Computed values

* NiFe2O4 (space group P4122), species: H2: r2SCAN+U energy released on H₂ uptake 0.70 eV per molecule, gravimetric H₂ uptake in the first step 0.86 %